{"formula": "VFePtPd", "sg": "I-4m2", "xc": "DFT-r2SCAN", "remark": "doubtful", "average volume per atom [Å^3/atom]": 14.1}
{"formula": "TiCaSb2(11-20) surface", "sg": "No. 160", "case": "film thickness 8.1 Å", "xc": "DFT-r2SCAN", "electronic density of states near the Fermi level (within about 0.2 eV) [states/eV per atom]": 0.459}
{"formula": "Ni2Co2RuSi10", "sg": "No. 139", "xc": "DFT-HSE06", "K_0 [GPa]": 190}
{"formula": "MnFePt2Ni12", "sg": "P4/mmm", "case": "neutral Ni-on-Pt antisite (site 2 of 2), 32-atom cell", "xc": "DFT-PBEsol", "remark": "doubtful: the average over energy may be far from the value at the Fermi level itself, and can even change the other way", "DOS spin polarization near E_F [%]": -42.16}